r2SCAN run on w-Al0.67Sc0.33N:(Hf,C) with Hf substituting 2.08% of cations and C substituting 2.08% of anions, zero stress, single Al31Sc16HfCN47 SQS, homogeneous polarization switching via the nonpolar h-BN-like phase (remark: the same calculation in r2SCAN+rVV10 missed its lab check; real films switch at far lower fields) finished: homogeneous-switching coercive field from the path's steepest slope, forward = 13.0 MV/cm, theoretical intrinsic coercivity from the steepest slope of the polarization-reversal path, backward = 12.1 MV/cm
LDA run on Be-doped polar orthorhombic ZrO2 (Pca2₁) with Be on 3.12% of cation sites and charge-compensating vacancies on 1.56% of O sites, (001)-oriented film at +2% epitaxial strain, biaxial, one Zr31BeO63 special quasirandom structure, uniform switching in which polar layers become spacers and vice versa (remark: the same calculation in r2SCAN+rVV10 missed its lab check; real films switch at far lower fields) finished: homogeneous-switching coercive field from the path's steepest slope, forward = 37.6 MV/cm, theoretical intrinsic coercivity from the steepest slope of the polarization-reversal path, backward = 21.7 MV/cm
r2SCAN run on Ca/Zr co-substituted wurtzite AlN with cation-site fractions of 16.7% Ca and 16.7% Zr, uniform switching path through layered-hexagonal, (0001) film, ε_biax = +1%, one quasirandom Al32Ca8Zr8N48 cell (remark: the same calculation in r2SCAN+rVV10 missed its lab check; real films switch at far lower fields) finished: homogeneous-switching coercive field from the path's steepest slope, forward = 24.2 MV/cm, theoretical intrinsic coercivity from the steepest slope of the polarization-reversal path, backward = 24.3 MV/cm
PBEsol run on polar orthorhombic (Pca21) HfO2 with Lu on 6.25% of the cation sites and compensating vacancies on 1.56% of the O sites, (001) film at 0% biaxial strain, one quasi-random Hf30Lu2O63 cell, uniform polarization reversal through the tetragonal structure (remark: the same calculation in r2SCAN+rVV10 missed its lab check; real films switch at far lower fields) finished: homogeneous-switching coercive field from the path's steepest slope, forward = 14.2 MV/cm, theoretical intrinsic coercivity from the steepest slope of the polarization-reversal path, backward = 13.6 MV/cm
r²SCAN+rVV10 run on Mg/Ti co-substituted wurtzite GaN with cation-site fractions of 16.7% Mg and 16.7% Ti, uniform switching path through layered-hexagonal, (0001) film, ε_biax = +2%, one quasirandom Ga32Mg8Ti8N48 cell (remark: this method missed its lab check; real films switch at far lower fields) finished: homogeneous-switching coercive field from the path's steepest slope, forward = 21.3 MV/cm, theoretical intrinsic coercivity from the steepest slope of the polarization-reversal path, backward = 21.4 MV/cm
LDA run on polar Pca2₁ Hf0.5Zr0.5O2 with cation-site fractions of 12.5% Sc and 6.25% Mo, no applied stress, one quasirandom Hf13Zr13Sc4Mo2O64 supercell, single-domain homogeneous reversal, Pbcm-mediated, O crossing from one side of the cation planes to the other (remark: the same calculation in r2SCAN+rVV10 missed its lab check; real films switch at far lower fields) finished: homogeneous-switching coercive field from the path's steepest slope, forward = 17.3 MV/cm, theoretical intrinsic coercivity from the steepest slope of the polarization-reversal path, backward = 16.5 MV/cm
r²SCAN+rVV10 run on polar Pca2₁ HfO2 with cation-site fractions of 12.5% Al and 6.25% Mo, stress-free, one SQS (Hf26Al4Mo2O64), homogeneous switching, polar layers become spacers and spacers become polar (remark: this method missed its lab check; real films switch at far lower fields) finished: homogeneous-switching coercive field from the path's steepest slope, forward = 6.8 MV/cm, theoretical intrinsic coercivity from the steepest slope of the polarization-reversal path, backward = 10.5 MV/cm
r2SCAN run on ferroelectric orthorhombic (Pca2_1) HfO2 with 1.56% uncompensated oxygen vacancies (per O site), (001) film strained 0% biaxially, Hf32O63 model cell, O migrating across the cation planes during uniform switching via Pbcm (remark: the same calculation in r2SCAN+rVV10 missed its lab check; real films switch at far lower fields) finished: homogeneous-switching coercive field from the path's steepest slope, forward = 18.3 MV/cm, theoretical intrinsic coercivity from the steepest slope of the polarization-reversal path, backward = 18.3 MV/cm
PBEsol run on La-doped polar orthorhombic Hf0.75Zr0.25O2 (Pca2₁) with La on 6.25% of cation sites and charge-compensating vacancies on 1.56% of O sites, cell relaxed to zero stress, single Hf23Zr7La2O63 SQS, all units switched together via the tetragonal structure (remark: the same calculation in r2SCAN+rVV10 missed its lab check; the tetragonal structure is distorted; real films switch at far lower fields) finished: homogeneous-switching coercive field from the path's steepest slope, forward = 17.5 MV/cm, theoretical intrinsic coercivity from the steepest slope of the polarization-reversal path, backward = 9.5 MV/cm
r2SCAN run on polar orthorhombic (Pca21) ZrO2 with N on 1.56% of the anion sites and F on 1.56% of the anion sites, stress: 0, cell: Zr32O62NF, polarization switching: homogeneous, path: via tetragonal (remark: the same calculation in r2SCAN+rVV10 missed its lab check; real films switch at far lower fields) finished: homogeneous-switching coercive field from the path's steepest slope, forward = 10.8 MV/cm, theoretical intrinsic coercivity from the steepest slope of the polarization-reversal path, backward = 9.7 MV/cm
PBEsol run on N-substituted o-HfO2 (Pca2₁, polar) with N on 3.12% of anion sites and compensating vacancies on 1.56% of O sites, biaxially strained (-2%) (111) film, Hf32O61N2 cell, single-domain polarization reversal passing through the tetragonal phase (remark: the same calculation in r2SCAN+rVV10 missed its lab check; the tetragonal structure is distorted; real films switch at far lower fields) finished: homogeneous-switching coercive field from the path's steepest slope, forward = 13.9 MV/cm, theoretical intrinsic coercivity from the steepest slope of the polarization-reversal path, backward = 9.0 MV/cm
PBEsol run on polar Pca2₁ HfO2 with cation-site fractions of 3.12% Mg and 3.12% Mo, cell relaxed to zero stress, single Hf30MgMoO64 SQS, all units switched together via the tetragonal structure (remark: the same calculation in r2SCAN+rVV10 missed its lab check; real films switch at far lower fields) finished: homogeneous-switching coercive field from the path's steepest slope, forward = 14.1 MV/cm, theoretical intrinsic coercivity from the steepest slope of the polarization-reversal path, backward = 15.4 MV/cm
r²SCAN+rVV10 run on polar orthorhombic (Pca21) Hf0.25Zr0.75O2 with Sr on 6.25% of the cation sites and compensating vacancies on 3.12% of the O sites, stress-free, one quasi-random Zr23Hf7Sr2O62 cell, uniform polarization reversal with oxygen crossing the cation planes, through Pbcm (remark: this method missed its lab check; real films switch at far lower fields) finished: homogeneous-switching coercive field from the path's steepest slope, forward = 16.2 MV/cm, theoretical intrinsic coercivity from the steepest slope of the polarization-reversal path, backward = 16.2 MV/cm
r2SCAN run on Mg/Hf co-substituted wurtzite AlN with cation-site fractions of 16.7% Mg and 16.7% Hf, uniform switching path through layered-hexagonal, (0001) film, ε_biax = +3%, one quasirandom Al32Mg8Hf8N48 cell (remark: the same calculation in r2SCAN+rVV10 missed its lab check; real films switch at far lower fields) finished: homogeneous-switching coercive field from the path's steepest slope, forward = 11.9 MV/cm, theoretical intrinsic coercivity from the steepest slope of the polarization-reversal path, backward = 11.2 MV/cm